Computed values

Task: estimate the transition-state theory on rev-vdW-DF2//r2SCAN+rVV10 result for the reaction O-H* + HfCp(NMe2)3 → O-Hf(C5H5)(NMe2)2* + HNMe2 (HfCp(NMe2)3 = (cyclopentadienyl)tris(dimethylamido)hafnium) at a full inhibitor layer of ethanethiol (bound by EtSH + OH* → C2H5S* + H2O; 3.3 per nm²), less one molecule per cell, on amorphous HfO2 with 6.7 OH/nm² (A = 1.19 nm², P = 10 Pa) (remark: not checked against measurements; a lower path may exist; one patch of a glass that a learned potential made; with estimated vibrations).
Answer: log10 of the rate constant of the reaction from the adsorbed state in s⁻¹ (250 °C) -5.7

Task: estimate the transition-state theory on ωB97M-V//r2SCAN+rVV10 result for the reaction O-H* + MoO2(acac)2 → O-MoO(OH)(acac)2* (MoO2(acac)2 = bis(acetylacetonato)dioxomolybdenum) on amorphous MoO3, OH coverage 4.1 nm⁻² (native MoOx model) (A = 1.46 nm², P = 10 Pa) (remark: r2SCAN+rVV10 missed its lab check on sticking probabilities; an upper limit; from a constrained structure, not a true saddle; one patch of a glass that a learned potential made; with estimated vibrations).
Answer: log10 of the rate constant of the reaction from the adsorbed state in s⁻¹ (250 °C) -0.2

Q: What does transition-state theory on HSE06-D3(BJ)//r2SCAN+rVV10 give for the reaction O-[C3H9Si]* + HfCl4 → O-HfCl3* + [C3H9Si]Cl at a full inhibitor layer of (dimethylamino)trimethylsilane (bound by SiMe3(NMe2) + H* → SiC3H9* + C2H7N; 3.9 per nm²), less one molecule per cell, on amorphous Ta2O5 with 4.7 OH/nm² (A = 1.27 nm², P = 10 Pa) (remark: not checked against measurements; one patch of a glass that a learned potential made; the slab has a lower form; with estimated vibrations)?
A: The log10 of the rate constant of the reaction from the adsorbed state in s⁻¹ (250 °C) is -7.7.

Q: What does transition-state theory on HSE06-D3(BJ)//r2SCAN+rVV10 give for the reaction AlMe3 → AlC2H6* + CH3* (AlMe3 = trimethylaluminium) on amorphous SiO2 with 4.1 OH/nm² (A = 1.45 nm², P = 10 Pa) (remark: r2SCAN+rVV10 missed its lab check on sticking probabilities; one patch of a glass that a learned potential made; the slab has a lower form; with estimated vibrations)?
A: The log10 of the rate constant of the reaction from the adsorbed state in s⁻¹ (250 °C) is -13.5.

Q: What does transition-state theory on optB88-vdW//r2SCAN+rVV10 give for the reaction Ru(PhEt)(Et-chd) → Ru(PhEt)* + Et-chd* (Ru(PhEt)(Et-chd) = (1-ethyl-1,4-cyclohexadiene)(ethylbenzene)ruthenium) at a full inhibitor layer of butanal (bound by butanal → C4H7O* + ½ H2; 5.6 per nm²) on bare TiN(100) (1.78 nm² cell, gas at 10 Pa) (remark: not checked against measurements; from a constrained structure, not a true saddle; its electronic state is in doubt; with estimated vibrations)?
A: The log10 of the rate constant of the reaction from the adsorbed state in s⁻¹ (250 °C) is -39.8.

Q: What does transition-state theory on optB88-vdW//r2SCAN+rVV10 give for the reaction Hf(NMe2)4 → Hf(NMe2)3* + NMe2* (Hf(NMe2)4 = tetrakis(dimethylamido)hafnium) at a full inhibitor layer of 1-hexyne (bound by BuCCH → C6H9* + ½ H2; 6.3 per nm²), less one molecule per cell, on bare Ru(0001) slab (A = 1.57 nm², P = 10 Pa) (remark: not checked against measurements; from a constrained structure, not a true saddle; with estimated vibrations)?
A: The log10 of the rate constant of the reaction from the adsorbed state in s⁻¹ (250 °C) is -46.6.

Q: What does transition-state theory on ωB97M-V//r2SCAN+rVV10 give for the reaction Mo(CO)6 → Mo(CO)5* + CO at a full inhibitor layer of HCOOH (bound by HCOOH + NH2* → CHO2* + NH3; 4.3 per nm²) on amorphous Si3N4 with 4.3 NH2 and 4.3 NH per nm² (1.16 nm² cell, gas at 10 Pa) (remark: not checked against measurements; an unconfirmed saddle; its edge-sharing tetrahedra may be unusually reactive; one patch of a glass that a learned potential made; the slab has a lower form; with estimated vibrations)?
A: The log10 of the rate constant of the reaction from the adsorbed state in s⁻¹ (250 °C) is -0.4.

Q: What does transition-state theory on HSE06-D3(BJ)//r2SCAN+rVV10 give for the reaction O-[C3H9Si]* + Zr(NMe2)4 → O-Zr(NMe2)3* + [C3H9Si]NMe2 (Zr(NMe2)4 = tetrakis(dimethylamido)zirconium) at a full inhibitor layer of (dimethylamino)trimethylsilane (bound by SiMe3(NMe2) + H* → SiC3H9* + C2H7N; 3.0 per nm²), less one molecule per cell, on hydroxylated (-111) surface of monoclinic ZrO2, with 4.5 bridging OH groups per nm² (A = 1.33 nm², P = 10 Pa) (remark: not checked against measurements; from a constrained structure, not a true saddle; the top may be a constrained point on the way into the layer; with estimated vibrations)?
A: The log10 of the rate constant of the reaction from the adsorbed state in s⁻¹ (250 °C) is -3.0.